[r2SCAN] Al5As5InSb (Cm), neutral Al vacancy (VAl) (site 4 of 5), 36-atom cell, from the pure elements (remark: doubtful): defect formation enthalpy ΔHf = 3.53 eV